Calculated properties

| Crystal | Symmetry | System | Method | Remark | Result |
|---|---|---|---|---|---|
| single Mo atom on freestanding h-BN monolayer with a 21.8° tilt grain boundary of pentagon-heptagon (5-7) pairs containing B-B bonds | - | adsorbed from above | r2SCAN+rVV10 | - | Bader partial charge of molybdenum 0.23 e; Mo magnetic moment (Hirshfeld) 5.29 μB; net spin magnetization 6 μB; shortest Mo–B interatomic distance 2.57 angstrom |
| transfer of the cyclo-CH$_2$CHCHCHCHCH ligand from the Ru adatom of Ru(cyclo-CH$_2$CHCHCHCHCH)* to the Ru(10-15) surface | - | - | rev-vdW-DF2 | this method missed its lab check; DFT didn't follow the whole path | forward barrier E$_a$,fwd, referenced to the adsorbed reactant 1.11 eV |
| fragmentation of adsorbed Al(CH$_3$)F into AlF and CH$_3$ adspecies on Al-terminated Al$_3$Ta(110) | - | - | harmonic transition-state theory on RPBE//rev-vdW-DF2 | the saddle has no imaginary mode on a rigid slab | log10 of the forward rate constant in s⁻¹ at 200 °C 4.7; log10 of the forward rate constant in s⁻¹ at 300 °C 6.2; log10 of the forward rate constant in s⁻¹ at 400 °C 7.2; log10 of the site-normalized backward rate constant in s⁻¹ at unit coverages, 300 °C 10.6 |
| gas-phase reaction SnH3(NEt2) → SnH2(NEt2) + H | - | - | a collision-limit estimate on PBE0-D3(BJ) | not checked against measurements | log10 k$_∞$ (s⁻¹), upper bound, 200 °C -14.5; log10 k$_∞$ (s⁻¹), upper bound, 300 °C -9.0; log10 k$_∞$ (s⁻¹), upper bound, 400 °C -5.2 |
| wurtzite Zn$_{0.67}$Mg$_{0.33}$O with 2.08% uncompensated vacancies on the oxygen sublattice | - | fully relaxed, one Zn$_{32}$Mg$_{16}$O$_{47}$ SQS, uniform switching through the layered hexagonal (P6_3/mmc) structure | r2SCAN | not checked against measurements | ferroelectric switching barrier 61.7 meV per formula unit; ΔE between final and initial polarization states, E$_{final}$ − E$_{initial}$, with dopants kept on their original sites 0.3 meV per formula unit; c-axis spontaneous polarization, half the polarization change on switching 82.8 μC cm⁻² |
| monoclinic ZrO$_2$ | - | zinc diffusing interstitially, path: the lowest for long-range travel within one plane, charge +2 | r2SCAN | not checked against measurements | migration barrier 2.11 eV |
| molecular O$_2$ at an interstitial site in a-Ga-Zn-O (Ga:Zn atomic ratio 1:1) | - | next to a void, where at charge 0 it settles as molecular O$_2$ in the triplet state, both O atoms lacking bonds to metal cations | HISS | a learned potential made the glass; not checked against measurements, and a related check on crystals missed; one site in one model | charge-state transition level (0/2−) under the CBM 1.41 eV; charge-state transition level (0/1−) under the CBM 1.39 eV; charge-state transition level (1−/2−) under the CBM 1.43 eV |
| substitutional Pd on one Al site 2.8 Å below the Al-terminated RuAl(100) surface | - | - | BEEF-vdW on rescaled rev-vdW-DF2 geometries | the same calculation in rev-vdW-DF2 missed its lab check on pure metals | ΔE$_{sub}$ (Pd from Pd(s), Al to Al(s)) 2.13 eV; seg. energy (ref. like site at depth 5.8 Å, negative favors this site) -0.27 eV |
| Si + Ca system (two neutral atoms in free space) | - | lowest state found, referenced to the free atoms | scalar-relativistic ωB97M-V | not checked against measurements | interaction energy at a separation of 0.15 Å 9940.5 eV; interaction energy at a separation of 0.2 Å 5703.5 eV; interaction energy at a separation of 0.25 Å 3599.4 eV; interaction energy at a separation of 0.3 Å 2465.0 eV; interaction energy at a separation of 0.35 Å 1755.9 eV; interaction energy at a separation of 0.4 Å 1240.2 eV |
| MgO | Fm-3m | substitutional carbon on the magnesium site (CMg), q = +2, C relaxed off-site, no electron–phonon scattering, defect density 1e20 cm⁻³ | r2SCAN + T-matrix and Boltzmann transport | this method missed its lab check on dopants that give free carriers; the defect's scattering is probably a little low | 200 K lattice thermal conductivity 51.8 W/(m·K); 400 K lattice thermal conductivity 28.1 W/(m·K); 600 K lattice thermal conductivity 19.3 W/(m·K) |
| aqueous cleavage of the Si-O bond of Si(OH)3-OAl(OH)3⁻ (a cluster model of a silicate of Al) by HF | - | 3 additional explicit water molecules, 1 M etchant, associative mechanism | r2SCAN-D4/SMD//B3LYP-D4 | this method missed its lab check; the metal has fewer neighbors than in many solids, so may react far more easily than its film; the metal may hold too few waters; forms with a further bridge, which can be much lower, were left out | Δ‡G at 25 °C (greatest increase from the reactants or any preceding local minimum) 55.2 kJ/mol; log10 of the Eyring rate constant per bond (s⁻¹) at 25 °C and 1 M etchant 3.1 |
| ZnGaInO$_4$ | P2/m | substitutional cobalt on the gallium site (CoGa), cation-ordered structure, total magnetic moment 4 μB for q = 0 and 3 μB for q = -1 | HISS | such values missed their lab check | vertical emission energy for recombination of a conduction band electron with the defect in charge state 0 0.61 eV; vertical photoionisation energy for electron release from charge state -1 2.93 eV; E$_{em}$ for hole capture at q = -1 (vertical, if radiative) 1.11 eV; vertical optical ionization energy, hole to the valence band, initial charge state 0 3.44 eV |
| unsupported 8-cation-layer (101) slab cleaved from ferroelectric o-HfO$_2$ (Pca21) | - | P ∥ c, 1 NH$_3$(ads) per face, 36 Å² cell | one-shot HSE06 on r2SCAN+rVV10 orbitals and geometries | not checked against measurements; it may have no barrier to the lower form; sensitive to the arrangement of H; only metastable; the k-mesh can miss a band edge | E$_{ea}$ relative to the bulk conduction-band edge (positively polarised face) 0.04 eV; electron affinity of the P− face measured from the bulk E$_C$ 2.28 eV |
| gaseous NiCp2 | - | name: bis(cyclopentadienyl)nickel | PBE0-D3(BJ)//ωB97X-D3(BJ) | - | vertical IP 6.77 eV |
| rutile SnO$_2$ | - | substitutional cadmium on the tin site (CdSn), charge -2, atom: O with 2 Sn at 1.97 to 1.99 Å and 1 Cd at 2.24 Å, 2.2 Å from the defect | r2SCAN | - | net Bader charge on O in the ground state -1.28 e; Bader charge difference Δq of O (defective minus pristine crystal) 0.01 e |
| the reaction Al(C2H5)2(dmap)* → Al(C2H5)2* + dmap* on Al-terminated θ-CuAl2(001) | - | dmap: 1-dimethylamino-2-propoxide | harmonic transition-state theory on rev-vdW-DF2 | this method missed its lab check on barriers; the barrier may be too low, as DFT didn't follow the whole path; the barrier may be far too high, as the path may not begin at the reactant's lowest pose; an earlier saddle may be higher | log10 of the forward rate constant in s⁻¹ at 200 °C -1.2; log10 of the forward rate constant in s⁻¹ at 300 °C 1.3; log10 of the forward rate constant in s⁻¹ at 400 °C 3.0; log10 of the site-normalized backward rate constant in s⁻¹ at unit coverages, 300 °C 2.7; log10 of the probability of reaction per surface impingement from the gas at 300 °C -2.3 |
| Gd-substituted wurtzite AlN (16.7% cation-site substitution) | - | Al$_{40}$Gd$_8$N$_{48}$ SQS (one configuration), (0001) film strained biaxially by -1%, homogeneous +P to -P or reverse switching through the layered hexagonal structure | PBEsol | the same calculation in r2SCAN+rVV10 missed its lab check; real films switch at far lower fields | E$_c$ (intrinsic, max. path slope, forward) 37.3 MV/cm; backward-switching intrinsic E$_c$, from the steepest gradient of the energy–polarization path 36.4 MV/cm |
| the gas-phase dissociative ionization e⁻ + SnH2F2 → SnH2F + F⁺ + 2 e⁻ | - | - | ωB97M-V//ωB97X-D3(BJ) | not checked against measurements | thermochemical threshold E$_{th}$(0 K) 22.46 eV |
| SiH(CH$_3$)$_3$ on the (111) surface of iridium precovered with 11.6 fluorine atoms per nm² | - | periodic surface cell of 1.03 square nanometres | rev-vdW-DF2 | an adsorbed state may be short-lived | d(H_ads–Ir_surf), shortest 1.67 angstrom; d(C–Si) in the adsorbate 1.85 angstrom; d(Si–H) in the adsorbate 1.74 angstrom |
| Nb(110) whose terrace holds 7.3 F atoms per nm² | - | etch step *NbOF2 + *F → NbOF3(g) (the Nb is an adatom, and takes F from the terrace), in-plane supercell area: 1.23 nm2 | transition-state theory on r2SCAN+rVV10 | not checked against measurements; a higher saddle may lie on the way; the products lie above the transition state | log10 of the rate constant of the barrier-crossing step at 25 °C, with k in s⁻¹ 8.6; log10 of the rate constant of the barrier-crossing step at 250 °C, with k in s⁻¹ 10.2; log10 of the rate constant of the barrier-crossing step at 600 °C, with k in s⁻¹ 11.1 |
| diamond cubic Si | Fd-3m | substitutional copper impurity (CuSi), charge 0, spin 1/2, about Cs symmetry, nucleus: Si with 4 Si at 2.35 to 2.36 Å, 3.86 Å from the atom with the most spin, mean of 2 alike | HSE06 | not the lowest state that a search found; not HSE06's ground state; may be spin-contaminated; sensitive to the k-mesh; the isotropic part lacks core polarization | A$_{iso}$(²⁹Si) -13.9 MHz; ²⁹Si anisotropic hyperfine parameter b (with A∥ = a + 2b) -4.33 MHz |
| monoclinic (P21/c) HfO$_2$ with Gd on 6.25% of cation sites and F on 3.12% of anion sites | - | 0 GPa, Hf$_{30}$Gd$_2$O$_{62}$F$_2$ quasirandom supercell, single configuration | r2SCAN+rVV10 | - | average Z*$_{Born}$(Gd) 3.99 e; average Z*$_{Born}$(Hf) 5.11 e; average Z*$_{Born}$(O) -2.55 e; average Z*$_{Born}$(F) -1.54 e |
| Al$_3$Ni$_2$ | P-3m1 | vacancy on the nickel sublattice (VNi) | r2SCAN + transition-state theory with r2SCAN vibrations | this method missed its lab check on diffusion in compounds | log10 of the defect diffusion coefficient along the c axis in cm²/s at 300 °C -24.5 |
| pre-reaction complex of the gas-phase insertion MoO$_2$Cl$_2$ + SiCl$_2$ → MoO$_2$(SiCl$_3$)Cl | - | total electron spin 0 | ωB97X-D3(BJ) | - | Mo-Cl internuclear distance for the bond broken in going from reactants to products 2.22 angstrom; Mayer bond order of the Mo–Cl bond broken in the reaction 1.11; separation of the molybdenum and silicon atoms between which the reaction forms a bond 3.16 angstrom; bond order (Mayer) of the Mo–Si bond formed on going from reactants to products 0.12; separation of the silicon and chlorine atoms between which the reaction forms a bond 4.18 angstrom; bond order (Mayer) of the Si–Cl bond formed on going from reactants to products 0.00 |
| gas-phase dissociative electron attachment e⁻ + SiMe(OEt) → Si(OEt)⁻ + CH3 | - | - | CCSD(T)//ωB97X-D3(BJ) | not checked against measurements | thermochemical threshold E$_{th}$(0 K) 2.69 eV |
| Sn$_2$Ir | Fm-3m | r2SCAN lattice parameters and atomic positions | PBEsol | - | ⟨v$_F$⟩ 8.20 ×10⁵ m/s |
| gas-phase dissociative ionization e⁻ + GeMe3(OiPr) → GeMe3 + OiPr⁺ (rearranged) + 2 e⁻ | - | - | ωB97M-V//ωB97X-D3(BJ) | not checked against measurements | thermochemical threshold E$_{th}$(0 K) 9.61 eV |
| the reaction cyclo[C(CH3)(SiH)CHCHCHCH]* → (MeCp)* + SiH* on Si-terminated PtSi(011) (axes b < a < c) | - | - | rev-vdW-DF2 | this method missed its lab check | forward barrier E$_a$,fwd, referenced to the adsorbed reactant 0.62 eV |
| yttrium-doped Hf$_{0.5}$Zr$_{0.5}$O$_2$ in the polar Pca2_1 phase, Y on 6.25% of cation sites with compensating V_O on 1.56% of O sites | - | (111) thin film, in-plane biaxial strain +1%, one Hf$_{15}$Zr$_{15}$Y$_2$O$_{63}$ quasirandom supercell, homogeneous ferroelectric switching along the Pbcm path in which O²⁻ penetrates the cation planes | r2SCAN+rVV10 | this method missed its lab check; real films switch at far lower fields | E$_c$ (intrinsic, max. path slope, forward) 18.5 MV/cm; backward-switching intrinsic E$_c$, from the steepest gradient of the energy–polarization path 17.1 MV/cm |
| third intermediate in the aqueous cleavage of the Si-O bond of SiF3-OSO2OH (a cluster model of SiO2 in sulfuric acid) by water (helped by H3PO4) | - | 3 further explicit waters, etchant at 1 mol/L, associative path; at this point: adduct | B3LYP-D4/C-PCM | - | internuclear distance of the scissile Si–O bond to the leaving group 1.864 angstrom |
| RuO$_4$ adsorbate on 4H-SiC(0001) with a complete Si–H termination layer | - | molecularly adsorbed at 1.02 per nm² | rev-vdW-DF2//r2SCAN+rVV10 | not checked against measurements; at best metastable, as a reacted form is lower in r2SCAN+rVV10 | adsorption energy, negative when adsorption is favourable -0.24 eV |
| Ce-doped polar orthorhombic ZrO$_2$ (Pca2₁) with Ce on 18.8% of cation sites | - | 0 GPa, Zr$_{26}$Ce$_6$O$_{64}$ quasirandom supercell, single configuration | PBEsol | - | lattice constant a 5.298 angstrom; unit-cell dimension along the b axis 5.135 angstrom; unit-cell edge c 5.155 angstrom |